Simulation summary

PBEsol on HSE06 geometries gives an O–H defect pair (O<sub>i</sub>–H<sub>i</sub>) in ordered Hf<sub>0.5</sub>Zr<sub>0.5</sub>O<sub>2</sub> (Pc) (ferroelectric orthorhombic phase with alternating (001) planes of Hf and Zr, q = 0, S = 1/2, near-C1 symmetry) (remark: this charge is never the stable one) a total spin population on the H atoms of 0.00 electrons, a total spin population on the Hf atoms of -0.01 electrons, a total spin population on the O atoms of 1.01 electrons and a total spin population on the Zr atoms of 0.00 electrons.
r2SCAN on HSE06 geometries predicts that the H interstitial (H<sub>i</sub>) in c-silicon (q = 0, S = 1/2, approximately D<sub>3d</sub> symmetry) (remark: this charge is never the stable one; probably depends on the cell's size) has a total spin population on the H atoms of 0.06 electrons and a total spin population on the Si atoms of 0.94 electrons.
r2SCAN on HSE06 geometries gives a H–La defect pair (H<sub>i</sub>–La<sub>Hf</sub>) in monoclinic hafnium oxide (q = -1, S = 1/2, approximately C1 symmetry) (remark: this charge is never the stable one) a total spin population on the H atoms of 0.01 electrons, a total spin population on the Hf atoms of 0.64 electrons, a total spin population on the La atoms of 0.00 electrons and a total spin population on the O atoms of 0.34 electrons.
DD-PBE0 on HSE06 geometries gives interstitial H in monoclinic ZrO2 (P21/c) (charge 0, spin 1/2, about C1 symmetry) (remark: this charge is never the stable one) a total spin population on the H atoms of 0.01 electrons, a total spin population on the O atoms of 0.30 electrons and a total spin population on the Zr atoms of 0.69 electrons.
DD-PBE0 on HSE06 geometries gives interstitial H in rutile TiO2 (P42/mnm) (charge 0, spin 1/2, about C1 symmetry) a total spin population on the H atoms of 0.00 electrons, a total spin population on the O atoms of 0.04 electrons and a total spin population on the Ti atoms of 0.96 electrons.
r2SCAN on HSE06 geometries predicts that a H–N defect pair (H<sub>i</sub>–N<sub>O</sub>) in disilicon dinitride oxide (Cmc2<sub>1</sub>) (charge state -1, total spin 1/2, point group approx. Cs) (remark: this charge is never the stable one) has a total spin population on the H atoms of 0.09 electrons, a total spin population on the N atoms of 0.29 electrons, a total spin population on the O atoms of 0.09 electrons and a total spin population on the Si atoms of 0.52 electrons.
DD-PBE0 on HSE06 geometries gives interstitial H next to interstitial O in bixbyite In2O3 (Ia-3) (charge 0, spin 1/2, about C1 symmetry) (remark: this charge is never the stable one) a total spin population on the H atoms of 0.00 electrons, a total spin population on the In atoms of -0.02 electrons and a total spin population on the O atoms of 1.02 electrons.
DD-PBE0 on HSE06 geometries gives a H–N defect pair (H<sub>i</sub>–N<sub>O</sub>) in α-quartz silica (q = +1, S = 1/2, approximately C1 symmetry) a total spin population on the H atoms of 0.05 electrons, a total spin population on the N atoms of 0.86 electrons, a total spin population on the O atoms of 0.10 electrons and a total spin population on the Si atoms of -0.01 electrons.
r2SCAN on HSE06 geometries gives an O–H defect pair (O<sub>i</sub>–H<sub>i</sub>) in hexagonal lanthanum oxide (charge state 0, total spin 1/2, point group approx. Cs) (remark: this charge is never the stable one) a total spin population on the H atoms of 0.01 electrons, a total spin population on the La atoms of 0.02 electrons and a total spin population on the O atoms of 0.96 electrons.
HSE06 gives the H interstitial (H<sub>i</sub>) in hafnon (hafnium silicate) (q = 0, S = 1/2, approximately C2 symmetry) (remark: this charge is never the stable one) a total spin population on the H atoms of 0.59 electrons, a total spin population on the Hf atoms of 0.01 electrons, a total spin population on the O atoms of 0.39 electrons and a total spin population on the Si atoms of 0.00 electrons.
DD-PBE0 on HSE06 geometries predicts that interstitial H in β-Si3N4 (P63/m) (charge 0, spin 1/2, about C3h symmetry) (remark: this charge is never the stable one) has a total spin population on the H atoms of 0.81 electrons, a total spin population on the N atoms of 0.19 electrons and a total spin population on the Si atoms of 0.00 electrons.